First-principles data

With PBEsol + Landauer transport, we obtain for interstitial-site O at the 70° asymmetric boundary joining (10 6̄ 4̄ 1) and (8 6̄ 2̄ 9̄) grain surfaces in Ru (hcp) (site ranked 115 of 137 by stability with a machine-learned interatomic potential (1 = most stable), 0.99 solute atoms/nm²) (remark: the same calculation in r2SCAN missed its lab check on pure metals' clean boundaries) a solute contribution to the specific grain boundary resistance of 0.066 fΩ m², a RA of 0.829 fΩ m², a mean reflection coefficient for electrons arriving from the (10 6̄ 4̄ 1) grain of 53.8 %, a mean reflection coefficient for electrons arriving from the (8 6̄ 2̄ 9̄) grain of 59.4 % and a Landauer conductance per unit cross-sectional area of 0.6823 ×10¹⁵ S/m².

With r2SCAN + Landauer transport, we obtain for interstitial F at the Σ5 (310)[001] symmetric tilt grain boundary in fluorite CoSi2 (solute concentration per unit boundary area: 1.12 nm⁻²) (remark: this method missed its lab check on pure metals' clean boundaries; a lower structure may exist; may not be converged) a solute contribution to the specific grain boundary resistance of 0.7 fΩ m², a RA of 3.05 fΩ m², an average electron reflection coefficient of 70.8 % and a Landauer conductance per unit cross-sectional area of 0.2322 ×10¹⁵ S/m².

With LAK + Landauer transport, we obtain for O_i in bcc Mo at the asymmetric Σ75 GB (3 4̄ 0)/(2 1̄1 10), 52.2° (site ranked 135 of 142 by stability with a machine-learned interatomic potential (1 = most stable), 0.67 solute atoms/nm²) (remark: the same calculation in r2SCAN missed its lab check on pure metals' clean boundaries) a solute contribution to the specific grain boundary resistance of 0.044 fΩ m², a RA of 1.04 fΩ m², a mean reflection coefficient for electrons arriving from the (3 4̄ 0) grain of 54.6 %, a mean reflection coefficient for electrons arriving from the (2 1̄1 10) grain of 53.9 % and a Landauer conductance per unit cross-sectional area of 0.5201 ×10¹⁵ S/m².

With r2SCAN + Landauer transport, we obtain for the L12 Al₃Sc Σ5 (310)[001] symmetric tilt boundary with Si replacing Sc (solute concentration per unit boundary area: 1.89 nm⁻²) (remark: this method missed its lab check on pure metals' clean boundaries; the solute changed the boundary's structure; may not be converged) a solute contribution to the specific grain boundary resistance of 0.070 fΩ m², a RA of 1.86 fΩ m², an average electron reflection coefficient of 51.8 % and a Landauer conductance per unit cross-sectional area of 0.2784 ×10¹⁵ S/m².

Calculations on Si segregated at the fcc Rh Σ5 (210)[001] symmetric tilt GB (dopant on Rh site, 3.1 dopant atoms/nm²) with PBEsol + Landauer transport (remark: the same calculation in r2SCAN missed its lab check on pure metals' clean boundaries; the solute changed the boundary's structure; may not be converged) yield a solute contribution to the specific grain boundary resistance of 0.228 fΩ m², a RA of 0.546 fΩ m², an average electron reflection coefficient of 56.1 % and a Landauer conductance per unit cross-sectional area of 1.028 ×10¹⁵ S/m².

With LAK + Landauer transport, we obtain for S segregated to the Σ11 (113)[11̄0] symmetric tilt GB in face-centred cubic Ir (dopant on Ir site, 2.72 dopant atoms/nm²) (remark: the same calculation in r2SCAN missed its lab check on pure metals' clean boundaries; may not be converged) a solute contribution to the specific grain boundary resistance of 0.153 fΩ m², a RA of 0.451 fΩ m², an average electron reflection coefficient of 47.5 % and a Landauer conductance per unit cross-sectional area of 1.053 ×10¹⁵ S/m².

Calculations on Ti substituting for Cu at the (211) twin boundary in θ-CuAl2 (solute concentration per unit boundary area: 1.36 nm⁻²) with LAK + Landauer transport (remark: the same calculation in r2SCAN missed its lab check on pure metals' clean boundaries; may include another fault beside the boundary; a lower, rearranged form isn't counted; may not be converged) yield a solute contribution to the specific grain boundary resistance of 0.13 fΩ m², a RA of 1.08 fΩ m², an average electron reflection coefficient of 50.1 % and a Landauer conductance per unit cross-sectional area of 0.4649 ×10¹⁵ S/m².

Calculations on interstitial O in a bcc W Σ27 (1 4̄ 1)/(1̄1 4̄ 5) asymmetric GB with 35.4° misorientation (site ranked 3 of 88 by stability with a machine-learned interatomic potential (1 = most stable), 0.78 solute atoms/nm²) with PBEsol + Landauer transport (remark: the same calculation in r2SCAN missed its lab check on pure metals' clean boundaries) yield a solute contribution to the specific grain boundary resistance of 0.081 fΩ m², a RA of 1.45 fΩ m², a mean reflection coefficient for electrons arriving from the (1 4̄ 1) grain of 58.0 %, a mean reflection coefficient for electrons arriving from the (1̄1 4̄ 5) grain of 57.2 % and a Landauer conductance per unit cross-sectional area of 0.3982 ×10¹⁵ S/m².

Calculations on S at the symmetric Σ9 (221)[11̄0] tilt GB in Cu (fcc) (dopant on Cu site, 1.3 dopant atoms/nm²) with PBEsol + Landauer transport (remark: the same calculation in r2SCAN missed its lab check on pure metals' clean boundaries) yield a solute contribution to the specific grain boundary resistance of 0.135 fΩ m², a RA of 0.381 fΩ m², an average electron reflection coefficient of 30.3 % and a Landauer conductance per unit cross-sectional area of 0.7951 ×10¹⁵ S/m².

Calculations on C at the asymmetric 104° grain boundary (2 -3 5)/(-1 0 -1) in MnP-type NiSi (lowest arrangement found, 3.16 solute atoms per nm²) with r2SCAN + Landauer transport (remark: this method missed its lab check on pure metals' clean boundaries; the solute changed the boundary's structure; a lower structure may exist; may depend on the cell's size; may not be converged) yield a solute contribution to the specific grain boundary resistance of 0.32 fΩ m², a RA of 2.26 fΩ m², a mean reflection coefficient for electrons arriving from the (2 3̄ 5) grain of 55.9 %, a mean reflection coefficient for electrons arriving from the (1̄ 0 1̄) grain of 59.1 % and a Landauer conductance per unit cross-sectional area of 0.2549 ×10¹⁵ S/m².

With r2SCAN + Landauer transport, we obtain for RuAl (CsCl structure) Σ3 (111)[11̄0] STGB containing Cl substituted for Al (solute concentration per unit boundary area: 6.49 nm⁻²) (remark: this method missed its lab check on pure metals' clean boundaries; the solute changed the boundary's structure; may not be converged) a solute contribution to the specific grain boundary resistance of 0.63 fΩ m², a RA of 2.13 fΩ m², an average electron reflection coefficient of 74.8 % and a Landauer conductance per unit cross-sectional area of 0.3504 ×10¹⁵ S/m².

With LAK + Landauer transport, we obtain for B occupying an interstitial site at the (011) twin boundary of C54-structured TiSi₂ (0.88 solute atoms per square nanometre, a-axis shortest, c-axis longest) (remark: the same calculation in r2SCAN missed its lab check on pure metals' clean boundaries; may not be converged) a solute contribution to the specific grain boundary resistance of 0.168 fΩ m², a RA of 0.982 fΩ m², an average electron reflection coefficient of 37.7 % and a Landauer conductance per unit cross-sectional area of 0.3836 ×10¹⁵ S/m².

With PBEsol + Landauer transport, we obtain for interstitial C at the Σ5(310)[001] STGB in CsCl-type NiAl (solute concentration per unit boundary area: 3.86 nm⁻²) (remark: the same calculation in r2SCAN missed its lab check on pure metals' clean boundaries) a solute contribution to the specific grain boundary resistance of 0.323 fΩ m², a RA of 0.878 fΩ m², an average electron reflection coefficient of 46.9 % and a Landauer conductance per unit cross-sectional area of 0.5341 ×10¹⁵ S/m².